DFT results

With G₀W₀@r2SCAN, we obtain for Re2HfN6 (C2/c, monoclinic) a calculated band gap by G0W0 of 1.87 eV.
With G₀W₀@r2SCAN, we obtain for NaMg2AlTe4 (I-42m) (against: water) a calculated band gap by G0W0 of 3.88 eV.